First-principles data

formula	symmetry	theory	remark	result
hexagonal ordered Ta<sub>0.5</sub>Nb<sub>0.5</sub>C	P-6m2	SevenNet-0 (machine-learned potential)	-	shear modulus (VRH average) 50.39 GPa; Hill-averaged Young's modulus 141.2 GPa; Poisson's ratio (Voigt–Reuss–Hill average) 0.401
In2GaAs3	I-4m2	revPBE+D3	-	shear modulus (VRH average) 28.01 GPa; Hill-averaged Young's modulus 72.24 GPa; C<sub>11</sub> 100.1 GPa; C<sub>12</sub> 24.87 GPa; C<sub>13</sub> 45.38 GPa; C<sub>33</sub> 83.03 GPa
tetragonal Pb<sub>6</sub>SnSe<sub>7</sub>	I4/mmm	GFN1-xTB (tight binding)	-	shear modulus (VRH average) 44.58 GPa; Hill-averaged Young's modulus 115.9 GPa; C<sub>11</sub> 160.0 GPa; C<sub>12</sub> 128.2 GPa; C<sub>13</sub> 2.54 GPa; C<sub>33</sub> 280.4 GPa
orthorhombic ordered Hf<sub>0.5</sub>Ti<sub>0.5</sub>Si<sub>0.5</sub>Ge<sub>0.5</sub>	Pmma	MACE-MPA-0 (machine-learned potential)	doubtful	shear modulus (VRH average) 39.53 GPa; Hill-averaged Young's modulus 107.5 GPa; Poisson's ratio (Voigt–Reuss–Hill average) 0.359; polycrystalline P-wave velocity 4.731 km/s; transverse wave speed c<sub>T</sub> in a polycrystalline solid 2.216 km/s; Debye temperature from elastic constants 289.6 K